Simulation summary

At the r2SCAN level, TaCoIr (space group P63/mmc) shows a R(450 nm) of 53 %, a R(550 nm) of 52 %, a R(633 nm) of 57 % and a R(650 nm) of 57 %.
At the r2SCAN level, Co7Rh (space group P-6m2) shows an unscreened intraband plasma energy of 5.69 eV, a smallest principal Drude plasma energy ħω_p of 5.62 eV, a Q$_{LSP}$ (−ε′/ε″) at 633 nm of 0.17, a solar absorptivity of the opaque material of 31 %, a daylight transmittance of a 10 nm film of 11 % and a width of the photon-energy range with hyperbolic dispersion of 0.00 eV.
According to r2SCAN, HfNbSi2 (space group Pmc21) has a formation energy from the elements of -0.72 eV per atom.
According to r²SCAN+rVV10, NaTlZnCl$_4$ (space group P2$_1$/m) has a mean atomic volume of 25.8 Å³ per atom.
According to r²SCAN+rVV10, Cs$_3$Hg$_2$SnBr$_9$ (space group P$\bar{3}$m1) has a shortest Hg–Br distance of 2.77 Å, a shortest Sn–Br distance of 2.82 Å and a shortest Cs–Br distance of 3.92 Å.
At the r2SCAN level, Y$_2$Ni$_3$Al$_9$ (space group Cmcm) shows a mean atomic volume of 15.7 Å³ per atom.
At the r2SCAN level, Eu3Cu8Sn4 (space group P63mc) shows a magnetization M of 0.00 μ_B/atom.
According to r2SCAN, PuZn3As3 (space group R-3) has an As 4s-band center vs. VBM (occupied states) of -11.32 eV, a 4p orbital population per As atom (occupied states) of 4.3 and an As 4p-band center vs. VBM (occupied states) of -3.14 eV.
At the r2SCAN level, NaLiMgSn (space group F-43m) shows a mean atomic volume of 21.5 Å³ per atom.
According to r2SCAN, MgIrGe (space group Pnma) has an interband ε$_2$ at 0.5 eV of 33, an interband ε$_2$ at 0.75 eV of 22, an interband ε$_2$ at 1 eV of 13, an interband ε$_2$ at 1.25 eV of 13, an interband ε$_2$ at 1.5 eV of 16 and an interband ε$_2$ at 2 eV of 20.
At the r²SCAN+rVV10 level, CaSc$_4$Sb$_5$ (space group Immm) shows an absorption cross section per unit volume of a small sphere in water from 400 to 700 nm of 14 μm²/μm³ and an absorption cross section per unit volume of a small sphere in water from 700 to 1350 nm of 6.8 μm²/μm³.
At the r²SCAN+rVV10 level, C$_{36}$H$_{30}$I$_2$P$_2$Pd (space group P$\bar{1}$) shows a mean Bader atomic volume of palladium of 22.4 Å³, a mean Bader atomic volume of carbon of 11.7 Å³, a mean Bader atomic volume of phosphorus of 10.2 Å³, a mean Bader atomic volume of hydrogen of 6.7 Å³ and a mean Bader atomic volume of iodine of 48.3 Å³.
According to r2SCAN, Ti2TaW (space group Imma) has a magnetization M of 0.35 μ_B/atom.
According to r²SCAN+U, Ba$_2$YCu$_2$InO$_7$ (space group P4/mmm) has a distance to the convex hull of 58 meV/atom and a mass per unit volume of 6.46 g/cc.
According to r2SCAN, α-Eu$_2$GeS$_4$ has a main component V$_{zz}$ of the EFG tensor at Ge of -1.29 ×10²¹ V/m², an electric field gradient asymmetry η at the germanium nucleus of 0.46, a Ge quadrupolar coupling magnitude of 6.13 MHz and a highest NQR transition frequency for Ge of 1.00 MHz.
At the r2SCAN level, Na$_2$YMnSe$_4$ (space group P2/m) shows a magnetization of 0.25 T and a spin polarization ratio at the Fermi level of 100 %.